{"compound": "gas-phase reaction Al(CH3CH(CH3)O)(CH3)2 + Si(OCH3)(OSiH3)3 → Al(OSi(OSiH3)3)(CH3CH(CH3)O)(CH3) + C2H6", "system": "second reactant: a molecular model of a methoxy group; surface modeled: silica", "method": "ωB97X-D3(BJ)", "remark": "the new group bends back onto the metal, which a surface may not allow", "length of the newly formed Al–O bond in the first product [angstrom]": 1.72, "Mayer bond order of the new Al-O bond in the first product": 1.05, "Al Hirshfeld charge (first product) [e]": 0.58}
{"compound": "the second transition state in the aqueous cleavage of the Al-O bond of [Al(OH)3-OSi(OH)3]⁻ (a cluster model of a silicate of Al) by HF2⁻", "system": "3 further explicit waters, etchant at 1 mol/L, a path on which the metal first binds the new group; at this point: Al-F forms", "method": "B3LYP-D4/C-PCM", "remark": "continuum solvation is poor at so high a charge", "Al–O(leaving group) distance [angstrom]": 1.760, "imag. freq. (abs. value) [cm⁻¹]": 114, "aluminum–fluorine separation along the forming bond [angstrom]": 2.539, "angle of the bond being formed to the leaving-group bond [deg]": 85}
{"compound": "second TS in the aqueous Al-O bond-breaking reaction between HF and the Al(OH)F(H2O)-OAl(OH)2(H2O) cluster model of Al2O3", "system": "3 further explicit waters, etchant at 1 mol/L, a path on which the metal first binds the new group; at this point: Al-O breaks", "method": "B3LYP-D4/C-PCM", "Al–O(leaving group) distance [angstrom]": 2.841, "imag. freq. (abs. value) [cm⁻¹]": 87}
{"compound": "the reactant complex of the gas-phase ligand exchange Cu(hfac)(vtms) + AlH3 → CuH(vtms) + AlH2(hfac)", "system": "singlet; hfac: hexafluoroacetylacetonate, vtms: vinyltrimethylsilane, SiC5H12", "method": "ωB97X-D3(BJ)", "Al-O internuclear distance for the bond formed in going from reactants to products [angstrom]": 3.27, "Al-O MBO (bond formed on reaction)": 0.00}